Calculated properties

* Ge2AlTaO6 (R-3m): PBEsol theoretical density 6.310 g/cm^3, average nearest-neighbor distance 1.957 Å, length of lattice vector a 5.502 Å, c lattice constant 13.53 Å, average nearest-neighbor distance at the 12-coordinate Ge site 2.691 Å